PET-OMat-S (machine-learned potential) predicts that Lu6Se5 (C2/m) (+1.6% biaxial strain in the (001) plane) has a volume of 24 Å³ per atom.
DFT (r2SCAN) gives SrYMg₄Ir₂ (Amm2, #38) a volume of 23 Å³ per atom.
DFT (PBEsol) gives MoRu₈ (I4/mmm, #139) a volume of 14 Å³ per atom.
PET-MAD-S 1.6 (machine-learned potential) gives BeZnGe₂As₄ (I4̄2m, #121) a volume of 21 Å³ per atom.